When ErCu2PuO2S2 (P4mm) is calculated with r²SCAN, the distance between the nearest erbium and oxygen atoms is 2.20 Å, the distance between the nearest plutonium and oxygen atoms is 2.31 Å and the distance between the nearest copper and sulfur atoms is 2.39 Å.
We ran r²SCAN+U on Rb₂LiPuBr₆ (P2₁/c) and found that its magnitude of ms(Pu) with SOC is 4.65 μ_B and its spin contribution to the total magnetic moment with SOC is 4.86 μB per formula unit.